Computed values

When a Pca2_1 HfO2 (111) slab in vacuum (2 cation layers) (4 adsorbed H2O per face in a 45 Å² cell, negative face given 1 H⁺ taken from the positive face, polar direction c) is calculated with r²SCAN+rVV10 (remark: not checked against measurements), the surface energy (mean of both faces, relative to the crystal and free H2O at 0 K) is -0.3 J/m², the energy relative to the bulk monoclinic (P21/c) phase and free H2O at 0 K is -151.8 meV per cation, the energy of the crystal that it was cut from relative to the bulk monoclinic (P21/c) phase is 44.8 meV per cation and the energy change from the bare film (per cell, taking up H2O, negative if favorable) is -10.563 eV.
When the etch step (*Si)2(*SiH)SiH + HF(g) + H2O(g) → (*Si)2SiHF + *SiH2 + H2O(g) (HF breaking the Si-Si dimer bond, with H2O as the proton's relay) on Si(100)-(2×1) surface with every surface dimer terminated by one H per atom (1.18 nm² supercell) is calculated with ωB97M-V//r²SCAN+rVV10 with a CCSD(T) cluster correction (remark: not checked against measurements), the co-adsorption energy of both molecules before reaction (negative if bound) is -0.61 eV, the reaction energy (from the separated reactants to the separated products) is -1.21 eV, the reaction energy (from the separated reactants to the adsorbed products, before desorption) is -1.46 eV and the desorption energy of the gaseous product is 0.25 eV.
When a Ru adatom on Cu(111) is calculated with transition-state theory on r²SCAN+rVV10 (remark: this method missed its lab check on barriers; only a scale, as the barrier is under 3 kT), the rate per path of hopping in the easiest direction (25 °C) is 7.6e+11 s⁻¹, the rate per path of hopping in the easiest direction (100 °C) is 9e+11 s⁻¹, the rate per path of hopping in the easiest direction (250 °C) is 1.1e+12 s⁻¹ and the rate per path of hopping in the easiest direction (400 °C) is 1.2e+12 s⁻¹.
When YAuGe in No. 186 (cell and coordinates from the r²SCAN meta-GGA) is calculated with r²SCAN + Boltzmann transport with a constant mean free path (remark: this method missed its lab check; the mean Hall coefficient's sign depends on the scattering that is assumed; the bands' parts of the mean Hall coefficient nearly cancel, so unequal scattering could change even its sign; so anisotropic that a polycrystal's value can lie far from the mean), the ordinary weak-field Hall coefficient at 295 K (negative if electron-like) (field along a) is -52.0 ×10⁻¹⁰ m³/C, the ordinary weak-field Hall coefficient at 295 K (negative if electron-like) (field along c) is -6.07 ×10⁻¹⁰ m³/C and the ordinary weak-field Hall coefficient at 295 K (negative if electron-like) (averaged over directions) is -36.7 ×10⁻¹⁰ m³/C.
We ran HSE on a complex of O in an interstitial position and O in an interstitial position (O_i–O_i) in β-trisilicon tetranitride (charge -1, spin 1/2, about C1 symmetry, nucleus: O with 2 Si at 1.59 to 1.79 Å, part of the defect, 2.64 Å from the atom with the most spin) and found that its principal ¹⁷O hyperfine value (smallest in size) is 0.42 MHz, its principal ¹⁷O hyperfine value (middle in size) is 0.66 MHz, its principal ¹⁷O hyperfine value (largest in size) is 1.17 MHz and its core-polarization part of the isotropic ¹⁷O hyperfine coupling is -0.59 MHz.
We ran ωB97X-D3(BJ) on gaseous POCl2⁺ (singlet, cation of: dichlorooxophosphorus) and found that its zero-point energy is 0.226 eV.
We ran rev-vdW-DF2 on Al(CH3)2 adsorbed on the Ru (10-15) facet (remark: some starts fell apart, so it may be short-lived) and found that its shortest bond from adsorbate Al to surface Ru is 2.54 Å, its shortest bond from adsorbate C to surface Ru is 2.19 Å, its Al-C bond length within the adsorbate is 2.29 Å and its longest C-H bond length within the adsorbate is 1.12 Å.
When the reaction Si-C + HF → Si-F + H-C of one molecule with one Si-C bond in hydrogenated amorphous silicon carbonitride (SiCN:H) with 39% H (modelled as Si36N22C28H54) (at one 1.91 Å bond picked as typical, with the attacked Si bonded to 1 N and 3 C, and the leaving C to 4 Si at angles of 99°, 102° and 108° to the bond) is calculated with PBE0-D3(BJ) on r²SCAN+rVV10 geometries (remark: the same calculation in r2SCAN+rVV10 missed its lab check on reaction energies; the glass is a bond-switching model), the reaction energy (from the free gas and the empty glass, negative if favourable) is -0.44 eV.
When a Hg-for-Ga substitution (HgGa) in beta-gallium sesquioxide in No. 12 (Ga site surrounded by 6 O atoms averaging 2.00 Å away, m_tot(q = 0) = 1 μB, m_tot(q = -1) = 0 μB) is calculated with DD-r²SCAN (remark: such values missed their lab check), the vertical emission energy if radiative (electron capture at charge 0) is 2.22 eV and the vertical photoionization energy (electron release from charge -1) is 4.32 eV.
When O vacancy with 2 added H atoms near the amorphous Al2O3/amorphous InGaZn4O7 interface (6.4 Å into the a-InGaZn4O7 from interface 1) is calculated with HSE (remark: one site in one model; a lower structure may be missing; the passivant doesn't stay bonded at the defect; includes a wider rearrangement of the stack; not checked against measurements), the binding energy (positive if bound) relative to 2 free H atoms (Fermi level at the VBM of amorphous InGaZn4O7) is 10.31 eV and the binding energy (positive if bound) relative to 2 free H atoms (Fermi level at mid-gap of amorphous InGaZn4O7) is 7.84 eV.
When a surface O atom (bonded to Ga and Zn, and to Ga of the adsorbate; 0.6 Å below the adsorbate-free surface's top heavy atom) beside reacted GaMe3 (split into C2H6Ga (on O) and CH3 (on Ga)) on a-InGaZnO4 (6.9 OH/nm²) (adsorbate coverage of 0.86 per nm²) is calculated with PBEsol ΔSCF on r²SCAN+rVV10 geometries (remark: its lab check passed, but had no case like this; one small patch, and a learned potential made the glass; the surface is metastable, as it has a lower form; other products may be lower), the core-level O 1s binding energy (from the vacuum level of the adsorbate-free surface, calibrated to one measured line) is 535.27 eV and the core-level O 1s binding-energy shift (relative to the substrate's own line) is 0.62 eV.
When the aqueous cleavage of the Ga-O bond of Ga(OH)2(H2O)-OZn(OH)(H2O)2 (a cluster model of an oxide of In, Ga, Zn or Sn, such as IGZO or ITO) by OH⁻ (3 additional explicit water molecules, 1 M etchant, hydrolysis) is calculated with ωB97M-V/C-PCM//B3LYP-D4 (remark: this method missed its lab check; the metal has fewer neighbors than in many solids, so may react far more easily than its film; the metal may hold too few waters; ωB97M-V's barriers on metals are below measured ones; forms with a further bridge, which can be much lower, were left out), the Gibbs energy barrier at 25 °C (largest rise from the reactants or any minimum reached first) is 39.6 kJ/mol and the log10 of the Eyring rate per bond in s⁻¹ (25 °C, 1 mol/L of etchant) is 5.8.
We ran ωB97X-D3(BJ) on the gas-phase insertion GeCl4 + SiCl2 → GeCl3SiCl3 and found that its activation entropy at 298 K and 1 bar (from separated reactants, singlet path) is -160.4 J/(mol K) and its zero-point contribution to the activation enthalpy (from separated reactants, singlet path) is 2.1 kJ/mol.
When a free-standing (100) nanofilm (thickness 1.26 nm) of nickel disilicide in No. 225 (conduction along [011] at 300 K, 9 layers of atoms, each face ending in silicon) is calculated with PBEsol on rescaled r²SCAN geometries (remark: not checked against measurements), the ballistic conductance per width is 12.2 G₀/nm, the ballistic conductance per cross-sectional area is 0.752 ×10¹⁵ S/m², the ratio to the bulk's ballistic conductance per area is 1.29 and the ratio to the bulk's conductivity (at the same constant relaxation time) is 1.36.
We ran CCSD(T)//PBE0-D3(BJ) on the gas-phase reaction Si(NMe2)3(NEtMe) → Si(NMe2)2(NEtMe) + NMe2 (remark: not checked against measurements) and found that its bond dissociation enthalpy at 298 K is 418.6 kJ/mol.
We ran ωB97M-V//PBE0-D3(BJ) on the gas-phase reaction Ta(NMe2)5 + NH3 → Ta(NH2)(NMe2)4 + HNMe2 (remark: not checked against measurements; the barrier from the reactants' complex may be much higher) and found that its activation enthalpy at 298 K (one step, from separated reactants) is 20.2 kJ/mol, its Gibbs energy of activation at 298 K and 1 bar (one step, from separated reactants) is 71 kJ/mol, its Gibbs energy of activation at 500 K and 1 bar (one step, from separated reactants) is 105 kJ/mol and its Gibbs energy of activation at 700 K and 1 bar (one step, from separated reactants) is 139 kJ/mol.
When the reaction MoH* + H* → Mo* + H2* on Si-terminated Mo3Si(110) is calculated with harmonic transition-state theory on RPBE//rev-vdW-DF2 (remark: the saddle is only one stage's, and another may be higher; DFT didn't follow the whole path), the log10 of the forward rate constant in s⁻¹ (200 °C, per site at unit coverages) is 6.2, the log10 of the forward rate constant in s⁻¹ (300 °C, per site at unit coverages) is 7.5, the log10 of the forward rate constant in s⁻¹ (400 °C, per site at unit coverages) is 8.4 and the log10 of the backward rate constant in s⁻¹ (300 °C, per site at unit coverages) is 7.6.
When one Sn atom filling a monovacancy 4.4 Å beneath the Mo(110) surface is calculated with r²SCAN+rVV10 on rescaled rev-vdW-DF2 geometries (remark: the same calculation in rev-vdW-DF2 missed its lab check on pure metals), the substitution energy (Sn taken from solid α-Sn, Mo returned to solid Mo) is 0.55 eV.
We ran r²SCAN+rVV10 on Y-substituted polar orthorhombic ZrO2 with Y on 6.25% of cation sites and 1.56% of the O sites vacant to compensate it ((001) film, in-plane biaxial strain +3%, a single quasi-random Zr30Y2O63 configuration) (remark: not checked against measurements) and found that its mean static permittivity (at fixed strain) is 29.4, its static permittivity normal to the film (at fixed strain) is 31.7, its mean optical permittivity is 4.94, its static permittivity along the long axis a (at fixed strain) is 22.3, its static permittivity along b (at fixed strain) is 34.0 and its static permittivity along the polar axis c (at fixed strain) is 31.7.
We ran HSE on Te monovacancy in a freestanding 2H-phase MoTe2 monolayer (remark: such sites, shapes and spins missed their lab check) and found that its net spin moment (charge +1) is 1 μB, its net spin moment (charge 0) is 0.0 μB and its net spin moment (charge -2) is 2 μB.
When a C atom (in C4H12NSi; bonded to 3 H and C; one of 3 alike) of the adsorbed product of the step O-H* + SiH2(NHtBu)2 → O-SiH2(NHtBu)* + tBuNH2 on hydroxylated α-Al2O3(0001) slab carrying 15.3 bridging OH groups per square nanometer of surface (adsorbate coverage of 0.73 per nm²) is calculated with PBEsol ΔSCF on r²SCAN+rVV10 geometries (remark: its lab check passed, but had no case like this; the product may have lower forms), the core-level C 1s binding energy (from the vacuum level of the adsorbate-free surface, calibrated to one measured line) is 289.47 eV.
When a surface Si atom (bonded to 3 C; 0.3 Å below the surface's top heavy atom; one of 8 alike) of bare 4H-SiC(11-20) is calculated with HSE06 ΔSCF on r²SCAN+rVV10 geometries, the core-level Si 2p3/2 binding energy (from the vacuum level, calibrated to one measured line) is 105.43 eV and the core-level Si 2p3/2 binding-energy shift (relative to the substrate's own line) is -0.14 eV.
We ran ωB97M-V//ωB97X-D3(BJ) on the gas-phase dissociation ZnCpEt⁺ (rearranged) → ZnEt + Cp⁺ (remark: not checked against measurements) and found that its dissociation energy at 0 K is 3.24 eV.
When a free-standing (110) nanofilm (thickness 1.21 nm) of elemental rhodium in No. 225 (9 ML thick) is calculated with PBEsol on rescaled r²SCAN geometries (remark: functionals differ widely on its moments), the density of states at the Fermi level is 1.56 states/(eV atom).
We ran GGA-PBEsol on Li in an interstitial position (Li_i) in cubic diamond (carbon) (net charge -1 e) (remark: from a small supercell, whose images affect the defect strongly) and found that its distance from Li to C (the 6th to 7th nearest C) is 1.82 Å, its stretching force constant between Li and C (the 6th to 7th nearest C) is 7.3 eV/Å², its distance from Li to C (the 8th to 9th nearest C) is 1.88 Å, its stretching force constant between Li and C (the 8th to 9th nearest C) is 4.9 eV/Å², its distance from Li to C (the 10th nearest C) is 2.04 Å and its stretching force constant between Li and C (the 10th nearest C) is 2.0 eV/Å².
When the WF6/Si0.5Ge0.5(100) adsorption system, clean p(2×2) substrate with buckled dimers (coverage 0.82 per nm², reacted: split into WF5 (on Ge and Si) and F (on Si), 1 W-F bond opened) is calculated with RPBE-D3//r²SCAN+rVV10 (remark: the same calculation in r2SCAN+rVV10 missed its lab check; one random arrangement of the alloy; other products may be lower), the reactive adsorption energy from the gas (negative if exothermic) is -1.40 eV.
We ran PBE0-D3(BJ) on r²SCAN+rVV10 geometries on one H2O molecule in ordinary-density a-SiO2 constructed with a bond-switching algorithm (lowest-energy site in one cell, centered 2.67 Å from the nearest atom of the pristine glass, shortest contact H–O 1.87 Å) (remark: not checked against measurements; the glass is a bond-switching model) and found that its solution energy (from the free gas, negative if bound) is -0.49 eV.
When a surface Ir atom (bonded to 9 Ir, and to F of the adsorbate; 1.2 Å below the adsorbate-free surface's top heavy atom; one of 2 alike) beside intact adsorbed WF6 on Ir(111) slab with a p(2×2) array of O adatoms in threefold fcc positions (¼ monolayer) (adsorbate coverage of 0.98 per nm²) is calculated with RPBE ΔSCF on r²SCAN+rVV10 geometries (remark: its lab check passed, but had no case like this; partly dissociated, with a bond stretched by over 18%; a bond of the surface opens), the core-level Ir 4f7/2 binding energy (from the Fermi level, calibrated to one measured line) is 60.63 eV and the core-level Ir 4f7/2 binding-energy shift (relative to the substrate's own line) is -0.18 eV.
When gaseous OsH⁻ (triplet, anion of: osmium monohydride) is calculated with B2GP-PLYP-D3(BJ)//ωB97X-D3(BJ) (remark: the singlet is spin-contaminated, so the true gap is probably about twice this; a ground state's spin is unsure; spin-contaminated), the electronic energy of the singlet relative to the triplet is 0.28 eV.
When Mg substituting for one Si atom at a depth of 2.6 Å in Si-terminated RhSi(011) (MnP structure) (lattice constants ordered b < a < c) is calculated with BEEF-vdW on rescaled rev-vdW-DF2 geometries (remark: the same calculation in rev-vdW-DF2 missed its lab check on pure metals), the substitution energy (Mg taken from solid Mg, Si returned to solid Si) is 1.13 eV and the segregation energy (from the like site 4.2 Å deep, negative if this site is favored) is -0.30 eV.
We ran PBE0-D3(BJ)//ωB97X-D3(BJ) on the gas-phase dissociative electron attachment e⁻ + ZnEt(OiPr) → ZnEt⁻ + OiPr (remark: not checked against measurements) and found that its thermochemical threshold energy at 0 K is 2.86 eV.
When pseudomorphic Mo on W(100) is calculated with GGA-PBEsol (remark: the same calculation in r2SCAN+rVV10 missed its lab check on wetting), the energy per atom to add monolayer 1 from the unstrained bulk metal (negative if it wets) is -0.47 eV, the energy per atom to add monolayer 2 from the unstrained bulk metal is -0.01 eV, the energy per atom to add monolayer 3 from the unstrained bulk metal is -0.02 eV, the change in surface energy from the first monolayer, against the bulk metal is -0.75 J/m², the binding energy per atom of the first monolayer against free atoms (positive if bound) is 7.59 eV and the energy per atom to bury the first monolayer under the substrate's top layer is 0.43 eV.